{"formula": "KGaO2", "sg": "I-42d", "xc": "r2SCAN", "crystallographic density Dx [g/cm^3]": 3.89, "E_compound − E_competing phases [meV per atom]": -127, "atomisation energy per atom [eV per atom]": 4.39, "observed": "KGaO2 (Pbca): density = 3.78 g/cm³"}
{"formula": "Ba2CuPdO4", "sg": "Amm2, orthorhombic", "xc": "r2SCAN", "crystallographic density Dx [g/cm^3]": 6.24, "E_compound − E_competing phases [meV per atom]": 25, "atomisation energy per atom [eV per atom]": 4.74}
{"formula": "PbSc2O4", "sg": "Pmmn, orthorhombic", "xc": "r2SCAN+rVV10", "crystallographic density Dx [g/cm^3]": 5.86, "E_compound − E_competing phases [meV per atom]": 145, "atomisation energy per atom [eV per atom]": 6.29}
{"formula": "BaHf2NbN5", "sg": "Immm, orthorhombic", "xc": "r2SCAN", "crystallographic density Dx [g/cm^3]": 8.96, "atomisation energy per atom [eV per atom]": 6.43}
{"formula": "NaV(SO4)2", "sg": "C2/m", "xc": "r2SCAN+U", "crystallographic density Dx [g/cm^3]": 2.99}
{"formula": "V2P2O7", "sg": "C2/m, monoclinic", "xc": "r2SCAN", "crystallographic density Dx [g/cm^3]": 3.74, "E_compound − E_competing phases [meV per atom]": 71, "atomisation energy per atom [eV per atom]": 5.68}
{"formula": "LaPaS4", "sg": "R-3m, rhombohedral", "xc": "r2SCAN", "crystallographic density Dx [g/cm^3]": 5.68, "E_compound − E_competing phases [meV per atom]": -50, "atomisation energy per atom [eV per atom]": 5.83}
{"formula": "La5Sn4", "sg": "P63/mcm, hexagonal", "xc": "PBE", "crystallographic density Dx [g/cm^3]": 6.64, "E_compound − E_competing phases [meV per atom]": 49, "atomisation energy per atom [eV per atom]": 4.50, "density of states at the Fermi energy [per eV per atom]": 0.98}
{"formula": "Mn4NI5", "sg": "I-4, tetragonal", "xc": "r2SCAN+U+rVV10", "crystallographic density Dx [g/cm^3]": 4.48, "E_compound − E_competing phases [meV per atom]": 133}
{"formula": "Ba3FeO5", "sg": "I4/mcm", "xc": "r2SCAN", "crystallographic density Dx [g/cm^3]": 5.86, "atomisation energy per atom [eV per atom]": 5.28}
{"formula": "Sr2FeSnO6", "sg": "P4/mmm", "xc": "r2SCAN", "crystallographic density Dx [g/cm^3]": 5.98, "E_compound − E_competing phases [meV per atom]": 45, "atomisation energy per atom [eV per atom]": 5.19, "density of states at the Fermi energy [per eV per atom]": 0.03}
{"formula": "LaWN3", "sg": "Pnma, orthorhombic", "xc": "r2SCAN", "crystallographic density Dx [g/cm^3]": 9.56, "E_compound − E_competing phases [meV per atom]": 42, "atomisation energy per atom [eV per atom]": 6.43, "density of states at the Fermi energy [per eV per atom]": 0.10}